G0W0@r2SCAN, with the vacuum from r2SCAN gives a (21-34) slab of ScY3O6 (space group R-3) (remark: about 0.3 eV less on a face of like energy) a G0W0 electron affinity of the most stable surface of 0.00 eV and a G₀W₀ ionization energy (IE) of the lowest-energy facet of 6.81 eV.